Relaxed structures from a DFT study of Pt(CH3)2(CO)2 adsorbed on Si-terminated PtSi(011) (axes b < a < c) precovered with 3.8 N(CH3)2 per nm²

They can include metastable forms and reference structures, such as a clean host or a free molecule. Learned potentials proposed many of the starting structures, and made any amorphous part.

A slab (C16H42N6O2Pt49Si48), relaxed in rev-vdW-DF2 with the first 48 atoms held:
163
Lattice="13.2958 0 0 -5.9615 11.8844 0 0 0 30" pbc="T T F"
Si 6.135 1.099 6
Si 12.101 1.52 6
Si 1.321 4.07 6
Si 7.286 4.491 6
Si -3.494 7.041 6
Si 2.472 7.462 6
Si 4.988 10.012 6
Si -2.342 10.433 6
Pt 3.877 0.831 6.859
Pt 8.06 2.352 6.859
Pt -0.938 3.802 6.859
Pt 3.245 5.323 6.859
Pt 7.544 6.773 6.859
Pt -1.569 8.294 6.859
Pt 2.729 9.744 6.859
Pt 6.912 11.265 6.859
Pt 10.164 0.376 7.21
Pt 1.167 1.826 7.21
Pt 5.35 3.347 7.21
Pt 9.648 4.797 7.21
Pt 0.535 6.318 7.21
Pt 4.834 7.768 7.21
Pt -4.279 9.289 7.21
Pt 0.019 10.739 7.21
Si 7.906 0.108 8.069
Si 10.422 2.658 8.069
Si 3.091 3.079 8.069
Si 5.607 5.629 8.069
Si -1.723 6.051 8.069
Si 0.793 8.601 8.069
Si 6.758 9.022 8.069
Si -4.021 11.572 8.069
Si 4.608 0.151 9.099
Si 7.124 2.701 9.099
Si -0.206 3.122 9.099
Si 2.31 5.672 9.099
Si 8.275 6.093 9.099
Si -2.505 8.643 9.099
Si 3.461 9.065 9.099
Si 5.977 11.615 9.099
Pt 0.567 0.984 9.958
Pt 4.866 2.433 9.958
Pt 9.049 3.955 9.958
Pt 0.051 5.405 9.958
Pt 4.234 6.926 9.958
Pt 8.533 8.376 9.958
Pt -0.58 9.897 9.958
Pt 3.719 11.347 9.958
Pt 6.943 0.471 10.274
Pt 11.181 1.956 10.282
Pt 2.121 3.44 10.267
Pt 6.364 4.927 10.272
Pt -2.685 6.41 10.255
Pt 1.542 7.899 10.251
Pt 5.792 9.386 10.27
Pt -3.263 10.872 10.264
Si 2.853 1.298 11.076
Si 8.934 1.65 11.074
Si -1.969 4.273 11.12
Si 4.124 4.613 11.076
Si 6.52 7.24 11.08
Si -0.692 7.578 11.114
Si 1.689 10.204 11.096
Si 7.789 10.562 11.086
Si -0.461 1.196 12.301
Si 5.515 1.629 12.297
Si 8.029 4.191 12.286
Si 0.698 4.579 12.272
Si 3.232 7.144 12.289
Si 9.181 7.565 12.303
Si -1.584 10.11 12.284
Si 4.365 10.519 12.288
Pt 0.904 6.891 13.022
Pt -3.94 9.866 13.044
Pt 3.581 0.408 13.149
Pt 10.484 0.925 13.074
Pt 1.522 2.369 13.053
Pt 5.678 3.918 13.092
Pt 3.004 4.854 13.144
Pt 10.016 5.373 13.054
Pt 5.2 8.33 13.07
Pt 0.393 11.321 13.093
Pt 7.831 1.925 13.17
Pt -1.247 3.371 13.211
Pt 7.227 6.352 13.16
Pt -1.811 7.824 13.2
Pt 2.407 9.319 13.173
Pt 6.678 10.806 13.174
Si 1.336 0.135 14.14
Si 3.759 2.727 14.137
Si -0.993 5.672 14.143
Si 4.973 6.098 14.137
Si 7.46 8.669 14.138
Si 0.126 9.041 14.144
Si 2.612 11.657 14.144
Si 9.8 3.089 14.158
H -3.706 7.554 15.687
H 3.151 7.665 15.683
H -0.587 1.342 15.829
H 5.74 1.578 15.786
H 7.548 2.925 15.841
N 4.698 6.241 15.839
N 7.698 8.476 15.841
H 4.834 11.794 15.841
N 1.176 0.195 15.86
N 3.892 2.579 15.854
N 9.631 3.192 15.876
N 2.759 11.511 15.861
H 1.975 3.404 16.139
H -3.111 10.827 16.132
H -1.615 3.555 16.219
H 6.169 4.801 16.231
H 5.827 9.336 16.249
H 0.71 11.107 16.153
C 3.584 6.972 16.42
C 8.783 7.7 16.42
C 0.042 0.79 16.543
C 4.953 1.835 16.51
C 8.355 3.128 16.559
C 4.024 11.613 16.559
C 2.789 2.95 16.724
C 1.653 11.124 16.719
C -3.929 11.275 16.717
C 10.721 3.59 16.751
C 5.417 5.39 16.77
H 2.78 6.29 16.76
H 8.438 6.701 16.754
C 6.643 8.822 16.776
H 4.576 0.892 16.948
H 12.718 0.018 17.034
H 8.136 4.084 17.075
H 10.579 4.618 17.138
H 4.242 10.681 17.116
H 1.812 10.119 17.157
H -4.496 10.459 17.196
H 9.973 0.561 17.289
H 0.371 1.498 17.327
H 2.389 2.07 17.252
H 8.352 2.325 17.323
H 5.407 2.429 17.327
H 4.74 4.695 17.293
H 3.922 7.563 17.292
H 6.225 7.928 17.267
H -4.09 8.226 17.296
H 2.474 0.005 17.524
H 3.11 3.679 17.492
H 5.935 5.991 17.542
H 10.779 2.905 17.62
H 7.024 9.49 17.573
H 1.544 11.845 17.551
H -2.931 9.473 19.27
O -2.868 6.327 19.575
H -4.103 10.616 19.985
C -3.355 9.844 20.212
C -3.393 7.051 20.291
H -2.547 10.308 20.799
Pt 9.056 8.368 21.415
H 7.316 10.297 21.903
C 8.237 10.01 22.434
H -4.363 10.857 22.4
C 8.148 7.221 22.668
O 7.58 6.591 23.438
H 7.979 9.8 23.48
